Calculated properties

formula & space group & functional & ΔEf [eV atom⁻¹] \\
\hline
Zr₃TiN₄ & #166 & r²SCAN & -1.91 \\
Sc4TaN5 & C2/m & r²SCAN & -2.04 \\
ZrNi4As2 & P42/mnm & r²SCAN & -0.57 \\
Mg2Ge3O8 & P4332 & HSE & -2.06 \\
Ni₁₈MnO₂₀ & #139 & r2SCAN+U & -1.28 \\
L12 Fe₃Ga & - & r²SCAN & -0.13 \\
BiTaO₄ & #2 & r²SCAN & -2.42 \\
CaCuCd2 & Cmcm & r²SCAN & -0.26 \\